[GGA-PBEsol] Ga2GeBi in #122, neutral Ar_i, 32-atom supercell, elemental reference states: E_f = 1.75 eV
[HSE06] PtPd in P-6m2, neutral Pd vacancy, 36-atom cell, Pt-rich (remark: doubtful: it includes the strain energy of another functional's geometry): E_f = 0.82 eV
[r²SCAN] ordered LaHf0.5Zr0.5Pt in #15, neutral Ne_i, 24-atom supercell, elemental reference states: E_f = 1.85 eV
[HSE06] Ga5InAsSb5 in #156, neutral Vac_Sb (site 5 of 5), 36-atom supercell, elemental reference states (remark: doubtful: it includes the strain energy of another functional's geometry): E_f = 1.90 eV
[GGA-PBEsol] UGeO4 in I41/a, neutral Ge-on-U antisite, 24-atom cell, from the pure elements: E_f = 5.07 eV
[HSE06] InZr3 in #139, neutral Vac_Zr (site 1 of 2), 36-site supercell, μ_Zr at the Zr-rich limit (remark: doubtful: it includes the strain energy of another functional's geometry): E_f = 2.56 eV
[PET-MAD-S 1.6 (machine-learned potential)] Y3NiIn5 in P31m, neutral Y vacancy, 27-atom cell, from the pure elements: E_f = 3.04 eV
[LDA] AlIn2P3 in #20, neutral Vac_Al, 24-atom supercell, elemental reference states (remark: doubtful: it includes the strain energy of another functional's geometry): E_f = 5.02 eV
[vdW-DF2] Bi2AuY in #123, neutral Vac_Au, 32-atom supercell, elemental reference states (remark: doubtful: it includes the strain energy of another functional's geometry): E_f = -0.02 eV
[GGA-PBEsol] Pd12Sc3Sb in #123, neutral Vac_Pd (site 5 of 5), 32-atom supercell, elemental reference states: E_f = 1.47 eV
[HSE06+D3(BJ)] Bi2In2Se5 in #164, neutral In_Se (next to 3 Bi and 3 In), 36-atom supercell, elemental reference states (remark: doubtful: it includes the strain energy of another functional's geometry): E_f = 1.67 eV
[MS1] In3AlSb4 in P3m1, neutral In-on-Al antisite, 32-atom cell, from the pure elements (remark: doubtful: it includes the strain energy of another functional's geometry): E_f = 0.14 eV
[HSE06] TaZr2Hf3N6 in #156, neutral Hf_Zr (site 2 of 2), 48-atom supercell, elemental reference states (remark: doubtful: it includes the strain energy of another functional's geometry): E_f = 0.12 eV
[PET-OMat-S (machine-learned potential)] Cd3Zn2S2Te3 in Cm, neutral H interstitial, 30-atom cell, from the pure elements: E_f = 0.69 eV
[r²SCAN] Fe2CoAl4 in I4/mmm, neutral Al interstitial, 28-atom cell, from the pure elements: E_f = -1.26 eV
[HSE06] ScHf2NiCu2Al3 in Amm2, neutral Sc vacancy, 36-atom cell, from the pure elements (remark: doubtful: it includes the strain energy of another functional's geometry): E_f = 3.90 eV
[r2SCAN+D3(BJ)-ATM] CuPdHf in #129, neutral Vac_Cu, 24-atom supercell, elemental reference states (remark: doubtful: it includes the strain energy of another functional's geometry): E_f = 1.45 eV
[PET-MAD-S 1.6 (machine-learned potential)] Hf2Se3 in #163, neutral Hf_i, 40-site supercell, μ_Hf at the Hf-rich limit: E_f = 0.66 eV
[SOGGA] Co3NiP4 in Pm, neutral P vacancy (next to 5 Co and 1 Ni), 32-atom cell, from the pure elements (remark: doubtful: it includes the strain energy of another functional's geometry): E_f = 1.62 eV
[LDA] Y3La5S8 in #166, neutral Vac_Y, 32-atom supercell, elemental reference states (remark: doubtful: it includes the strain energy of another functional's geometry): E_f = 2.66 eV
[HSE06] CoRuMoTi3 in #99, neutral Vac_Ru, 24-atom supercell, elemental reference states (remark: doubtful: it includes the strain energy of another functional's geometry): E_f = 1.03 eV
[r²SCAN] Ga6Al2P3As5 in Pm, neutral P-on-As antisite (site 2 of 5), 32-atom cell, from the pure elements: E_f = -0.16 eV
[SOGGA] Nb4Ta2Si5 in #15, neutral Nb_Ta, 44-atom supercell, elemental reference states (remark: doubtful: it includes the strain energy of another functional's geometry): E_f = -0.18 eV
[vdW-DF2] BiSF in #62, neutral Vac_F, 24-atom supercell, elemental reference states (remark: doubtful: it includes the strain energy of another functional's geometry): E_f = 4.38 eV
[r²SCAN] ordered Mg0.25Cd0.5Zn0.25S in #160, neutral Vac_S (next to 3 Mg and 1 Zn), 32-atom supercell, elemental reference states: E_f = 4.47 eV
[GGA-PBEsol] CdThNAs in #166, neutral Vac_Cd, 32-atom supercell, elemental reference states: E_f = 1.25 eV
[PET-OMat-S (machine-learned potential)] ordered In0.875Ga0.125Se0.75S0.25 in #1, neutral Vac_Se (site 3 of 6), 32-atom supercell, elemental reference states (remark: doubtful: it includes the strain energy of another functional's geometry): E_f = 1.90 eV
[HSE06] Ga4Al3P3As4 in Cm, neutral H interstitial, 28-atom cell, from the pure elements: E_f = 1.99 eV
[LDA] Al8NP7 in P-4m2, neutral P interstitial, 64-atom cell, from the pure elements (remark: doubtful: it includes the strain energy of another functional's geometry): E_f = 2.50 eV
[rev-vdW-DF2] CuAg4 in #139, neutral Ag_Cu, 25-site supercell, μ_Cu at the Cu-rich limit (remark: doubtful: it includes the strain energy of another functional's geometry): E_f = -0.06 eV
[HSE06] Zr5Hf2C7 in #166, neutral Vac_Hf, 42-atom supercell, elemental reference states (remark: doubtful: it includes the strain energy of another functional's geometry): E_f = 10.91 eV
[PET-OMAD-S (machine-learned potential)] InGa6P3Sb4 in Cm, neutral P vacancy (site 1 of 3), 42-atom cell, from the pure elements: E_f = 2.60 eV